{"formula": "non-crystalline In-Ga oxide of metal composition In:Ga = 2:1", "case": "In atom (bonded to 5 O; 2.92 Å from the defect) at an O vacancy holding one H (charge +1; as H on metal; the missing O was bonded to 1 In and 2 Ga; nearest metals Ga at 1.9 Å, Ga at 2.5 Å, In at 2.6 Å, In at 2.9 Å and Ga at 3.6 Å)", "xc": "DFT (r2SCAN)", "remark": "not checked against measurements; a learned potential made the glass; without the cell's charged background, about 0.2 eV higher per unit of positive charge; with the core hole its sign may differ", "In 1s binding energy shift without final-state effects, relative to the In average in the defect-free film [eV]": 0.49, "defect-induced initial-state shift in the In 1s binding energy of the same atom [eV]": 0.05}
{"formula": "amorphous In-Ga-Zn oxide (In:Ga:Zn = 1:3:6)", "case": "In atom (bonded to 5 O and 1 H; to 6 O without the defect; 1.94 Å from the defect) at an O vacancy holding one H (charge -1; as H on metal; the missing O was bonded to 1 In, 1 Ga and 2 Zn; nearest metals Zn at 1.6 Å, Zn at 1.8 Å, Ga at 2.2 Å, In at 2.3 Å and Zn at 2.6 Å)", "xc": "DFT (r2SCAN)", "remark": "not checked against measurements; a learned potential made the glass; it may ionize in a larger cell; metals trap two of the electrons, and in HSE06 such forms are almost never as stable as charge +1; without the cell's charged background, about 0.2 eV higher per unit of positive charge; with the core hole its sign may differ", "In 1s binding energy shift without final-state effects, relative to the In average in the defect-free film [eV]": 0.02, "defect-induced initial-state shift in the In 1s binding energy of the same atom [eV]": -0.16}
{"formula": "non-crystalline In-Zn oxide of metal composition In:Zn = 5:1", "case": "In atom (bonded to 6 O; 3.23 Å from the defect) at an O vacancy (charge +2; the missing O was bonded to 1 In and 2 Zn; nearest metals In at 2.2 Å, Zn at 2.3 Å, Zn at 2.5 Å, In at 3.2 Å and In at 3.7 Å)", "xc": "DFT (r2SCAN)", "remark": "not checked against measurements; a learned potential made the glass; without the cell's charged background, about 0.2 eV higher per unit of positive charge; with the core hole its sign may differ", "In 1s binding energy shift without final-state effects, relative to the In average in the defect-free film [eV]": -0.19, "defect-induced initial-state shift in the In 1s binding energy of the same atom [eV]": -0.37}
{"formula": "amorphous mixed oxide of indium, gallium and zinc in the atomic proportions 4:1:1", "case": "In atom (bonded to 5 O; 2.57 Å from the defect) at interstitial H (charge -1; as a hydroxyl; nearest metals Zn at 2.4 Å, In at 2.6 Å, In at 2.7 Å, In at 3.0 Å and In at 3.3 Å)", "xc": "DFT (r2SCAN)", "remark": "not checked against measurements; a learned potential made the glass; metals trap two of the electrons, and in HSE06 such forms are almost never as stable as charge +1; includes a lasting rearrangement of the glass; without the cell's charged background, about 0.2 eV higher per unit of positive charge; with the core hole its sign may differ", "In 1s binding energy shift without final-state effects, relative to the In average in the defect-free film [eV]": -0.07, "defect-induced initial-state shift in the In 1s binding energy of the same atom [eV]": 0.10}
{"formula": "am-In2O3", "case": "In atom (bonded to 5 O; 3.92 Å from the defect) at an O vacancy (charge +2; the missing O was bonded to 4 In; nearest metals In at 2.2 Å, In at 2.6 Å, In at 2.7 Å, In at 2.8 Å and In at 3.6 Å)", "xc": "DFT (r2SCAN)", "remark": "not checked against measurements; a learned potential made the glass; includes a lasting rearrangement of the glass; without the cell's charged background, about 0.2 eV higher per unit of positive charge; with the core hole its sign may differ", "In 1s binding energy shift without final-state effects, relative to the In average in the defect-free film [eV]": -0.01, "defect-induced initial-state shift in the In 1s binding energy of the same atom [eV]": 0.20}
{"formula": "amorphous In-Ga-Zn oxide (In:Ga:Zn = 5:1:6)", "case": "In atom (bonded to 6 O; 3.85 Å from the defect) at interstitial H (charge -1; as H on metal; nearest metals Zn at 1.6 Å, Zn at 1.9 Å, In at 2.0 Å, Zn at 2.2 Å and In at 3.4 Å)", "xc": "DFT (r2SCAN)", "remark": "not checked against measurements; a learned potential made the glass; usually not the lowest form at this charge; without the cell's charged background, about 0.2 eV higher per unit of positive charge; with the core hole its sign may differ", "In 1s binding energy shift without final-state effects, relative to the In average in the defect-free film [eV]": -0.49, "defect-induced initial-state shift in the In 1s binding energy of the same atom [eV]": -0.05}
{"formula": "amorphous In-Ga-Zn oxide (In:Ga:Zn = 5:1:3)", "case": "In atom (bonded to 5 O; 2.61 Å from the defect) at an O vacancy holding one H (charge +1; as H on metal; the missing O was bonded to 2 In and 2 Zn; nearest metals In at 1.9 Å, Zn at 2.0 Å, Zn at 2.4 Å, In at 2.6 Å and Ga at 3.5 Å)", "xc": "DFT (r2SCAN)", "remark": "not checked against measurements; a learned potential made the glass; without the cell's charged background, about 0.2 eV higher per unit of positive charge; with the core hole its sign may differ", "In 1s binding energy shift without final-state effects, relative to the In average in the defect-free film [eV]": 0.05, "defect-induced initial-state shift in the In 1s binding energy of the same atom [eV]": -0.34}
{"formula": "amorphous mixed oxide of indium, gallium and zinc in the atomic proportions 1:3:2", "case": "In atom (neighbours O at 2.03, 2.07, 2.19, 2.22 and 2.27 Å; nearest metal Ga at 3.05 Å; 2.29 Å from the defect) at an O vacancy (charge +2; the missing O was bonded to 2 In, 1 Ga and 1 Zn; nearest metals Zn at 2.2 Å, In at 2.3 Å, In at 2.3 Å, Ga at 2.9 Å and Ga at 3.2 Å)", "xc": "DFT (r2SCAN)", "remark": "not checked against measurements; a learned potential made the glass; without the cell's charged background, about 0.2 eV higher per unit of positive charge; with the core hole its sign may differ", "In 1s binding energy shift without final-state effects, relative to the In average in the defect-free film [eV]": 0.41, "defect-induced initial-state shift in the In 1s binding energy of the same atom [eV]": 0.72}